First-principles data

[r²SCAN] amorphous indium-gallium oxide (1:1 In:Ga), O atom (bonded to 4 In; to 3 In without the defect; 2.62 Å from the defect) at interstitial H (charge -1; as H on metal; nearest metals Ga at 1.7 Å, In at 2.0 Å, In at 2.7 Å, Ga at 3.0 Å and In at 3.6 Å) (remark: not checked against measurements; a learned potential made the glass; usually not the lowest form at this charge; without the cell's charged background, about 0.2 eV higher per unit of positive charge; with the core hole its sign may differ): initial-state ΔBE(O 1s) vs. the O mean in the defect-free film = 0.20 eV, O 1s binding energy shift without final-state effects, relative to the same atom in the absence of the defect = 0.25 eV
[ωB97M(2)//PBE0-D3(BJ)] gas-phase reaction Ba(NEt2)2 → Ba(NEt2) + NEt2 (remark: not checked against measurements): BDE at 298 K = 260.5 kJ mol⁻¹
[RPBE] CaF2-type cobalt disilicide, vacancy on the silicon sublattice paired with silicon-site boron, in the lowest-lying minimum on its diffusion path (remark: a rival form or path lies close; not checked against measurements): V_rel = -13.0 Å³
[harmonic transition-state theory on r2SCAN+rVV10//rev-vdW-DF2] the reaction AlH3F* + TiF3* → TiHF3* + AlH2F* on Al-terminated Al3Ti(110) (remark: the same calculation in rev-vdW-DF2 missed its lab check on barriers): log10 of the backward rate constant in site⁻¹ s⁻¹ at 300 °C and unit coverages = 5.1
[r²SCAN] amorphous indium-zinc oxide (5:1 In:Zn), O atom (bonded to 3 In and 1 Zn; 2.61 Å from the defect) at an O vacancy holding two H (charge 0; as two H on metals; the missing O was bonded to 3 In; nearest metals In at 2.0 Å, In at 2.1 Å, In at 2.3 Å, In at 2.8 Å and In at 3.3 Å) (remark: not checked against measurements; a learned potential made the glass; with the core hole its sign may differ): initial-state ΔBE(O 1s) vs. the O mean in the defect-free film = 0.17 eV, O 1s binding energy shift without final-state effects, relative to the same atom in the absence of the defect = 0.02 eV
[r²SCAN] IGZO (InGaZnO4) (P2/m), interstitial oxygen paired with zinc-site aluminum, Ga and Zn ordered in rows, charge -1, C1 symmetry, local vibrational mode: the 2nd highest of 5 found about its light atoms (remark: its lab check passed, but had no case like this; further local modes may be missing): harm. freq. = 909 cm-1, harmonic wavenumber for a supercell of 84 lattice sites with single-k-point sampling = 918 cm-1, ω_harm (¹⁶O→¹⁸O, one O at 1.78 Å from defect Al) = 875 cm-1
[PBEsol ΔSCF on r2SCAN+rVV10 geometries] bare Si(111), with adatoms and rest atoms (2×2), surface Si atom (bonded to 3 Si, and to Cl of the adsorbate; 1.2 Å below the adsorbate-free surface's top heavy atom) beside reacted HfCl4 (split into Cl3Hf (on Si) and Cl (on Si)), surface coverage 0.65 nm⁻² (remark: its lab check passed, but had no case like this; the real surface's full reconstruction is left out; other products may be lower): silicon 2p3/2 ionisation energy referred to the adsorbate-free surface's vacuum level after calibration against a single measured line = 105.05 eV, ΔEB(Si 2p3/2) relative to the substrate line = 0.82 eV
[PBEsol (partly with r2SCAN force constants) + T-matrix and Boltzmann transport] 3C-SiC (F-43m), Er on Si's site, charge -1, no free-carrier scattering, 1e20 defects/cm³ (remark: the same calculation in r2SCAN missed its lab check on dopants that give free carriers; the defect's scattering is probably a little low; from a small supercell, whose images affect the defect strongly): mode-averaged phonon-defect scattering rate at 2 THz with only the interatomic force constants (IFCs) perturbed = 0.41 ns⁻¹, mode-averaged phonon-defect scattering rate at 3 THz with only the interatomic force constants (IFCs) perturbed = 2.6 ns⁻¹, mode-averaged phonon-defect scattering rate at 4 THz with only the interatomic force constants (IFCs) perturbed = 13 ns⁻¹, mode-averaged phonon-defect scattering rate at 6 THz with only the interatomic force constants (IFCs) perturbed = 230 ns⁻¹, mode-averaged phonon-defect scattering rate at 8 THz with only the interatomic force constants (IFCs) perturbed = 130 ns⁻¹, mode-averaged phonon-defect scattering rate at 12 THz with only the interatomic force constants (IFCs) perturbed = 34 ns⁻¹